[RPBE on rescaled r2SCAN geometries] Rh in Fm-3m, cleavage through a sheet of Ir on Rh sites in the (111) plane, 4.0 Ir per nm² or 1 per 4 primitive cells of the plane, neutral cell, cut between atomic planes 2.19 Å apart (remark: not checked against measurements): relaxed work of separation W_sep (both surfaces combined) = 3.73 J/m2
[PBEsol on rescaled r2SCAN geometries] Ir in Fm-3m, cubic, cleavage through a sheet of interstitial H in the (111) plane, Γ_H = 7.82 nm⁻² (1 per 2 primitive 2D cells), cell charge q = 0, cleaved between atomic planes spaced by 2.22 Å (remark: not checked against measurements): relaxed work of separation W_sep (both surfaces combined) = 3.54 J/m2
[DFT (r2SCAN)] Ru in P6_3/mmc, hexagonal, cleavage through a sheet of Pd on Ru sites in the (0001) plane, Γ_Pd = 3.95 nm⁻² (1 per 4 primitive 2D cells), cell charge q = 0, cleaved between atomic planes spaced by 2.13 Å (remark: not checked against measurements): relaxed work of separation W_sep (both surfaces combined) = 5.14 J/m2
[PBEsol on rescaled r2SCAN geometries] NiSi2 in Fm-3m, cubic, cleavage on the (100) plane, fluorite-type structure, stepped cut in a 5.38 × 5.38 Å cell (remark: not checked against measurements): Griffith work of fracture after relaxation (both fracture surfaces together, lowest-energy structure identified by r2SCAN) = 3.17 J/m2
[PBEsol on rescaled r2SCAN geometries] GaAs in F-43m, cubic, cleavage on the (111) plane, interlayer spacing 2.46 Å at the cut, Ga termination on one face and As on the other (remark: not checked against measurements; may depend on the slab's thickness): relaxed work of separation W_sep in the 1×1 surface cell (both surfaces combined) = 2.59 J/m2, ideal work of separation W_sep to create two unrelaxed surfaces = 2.62 J/m2
[PBEsol on rescaled r2SCAN geometries] CuAu in P4/mmm, tetragonal, cleavage on the (111) plane, L1_0 structure, cleaved at an interlayer spacing of 2.23 Å, mixed Cu-Au termination on both surfaces (remark: not checked against measurements): relaxed work of separation W_sep in the 1×1 surface cell (both surfaces combined) = 2.47 J/m2, ideal work of separation W_sep to create two unrelaxed surfaces = 2.51 J/m2, maximum traction under rigid separation (estimated at the r2SCAN peak-traction opening) = 19.0 GPa
[PBEsol on rescaled r2SCAN geometries] TiO2 in I4_1/amd, tetragonal, cleavage on the (001) plane, anatase structure, cleaved between atomic planes 1.58 Å apart, O-terminated on both faces (remark: not checked against measurements): relaxed work of separation W_sep in the 1×1 surface cell (both surfaces combined) = 2.18 J/m2, ideal work of separation W_sep to create two unrelaxed surfaces = 2.49 J/m2, maximum traction under rigid separation (estimated at the r2SCAN peak-traction opening) = 24.2 GPa
[RPBE on rescaled r2SCAN geometries] HfN in Fm-3m, cubic, cleavage on the (111) plane, interlayer spacing 1.31 Å at the cut, N termination on one face and Hf on the other (remark: not checked against measurements; may be of another magnetic state): relaxed work of separation W_sep in the 1×1 surface cell (both surfaces combined) = 4.46 J/m2, ideal work of separation W_sep to create two unrelaxed surfaces = 7.95 J/m2, maximum traction under rigid separation (estimated at the r2SCAN peak-traction opening) = 48.9 GPa
[HSE06 on r2SCAN geometries] Ga2O3 in C2/m, cleavage on the (111) plane, β-gallia-type structure, axes b < c < a, β = 104°, cut between atomic planes 1.16 Å apart, with O outermost on both sides (remark: not checked against measurements; a lower structure may be missing): relaxed work of separation W_sep in the 1×1 surface cell (both surfaces combined) = 2.82 J/m2
[PBEsol on rescaled r2SCAN geometries] GaN in F-43m, cubic, cleavage on the (110) plane, interlayer spacing 1.59 Å at the cut, mixed Ga/N termination on both faces (remark: not checked against measurements): relaxed work of separation W_sep in the 1×1 surface cell (both surfaces combined) = 3.88 J/m2, ideal work of separation W_sep to create two unrelaxed surfaces = 4.92 J/m2, maximum traction under rigid separation (estimated at the r2SCAN peak-traction opening) = 37.4 GPa